Calculated properties

| Formula | Case | Method | Remark | Activation energy barrier (Ea) [eV] | Activation energy of the reverse reaction [eV] |
|---|---|---|---|---|---|
| Cl-covered Ge(001)-2×1 | reaction C (second layer) + Ge (top layer) → C (top layer) + Ge (second layer) (direct exchange between the top two layers; the two bonded atoms swap places directly, with no adatom or vacancy to help), 2.56 nm² cell | RPBE//r2SCAN+rVV10 | not checked against measurements | 2.56 | 2.00 |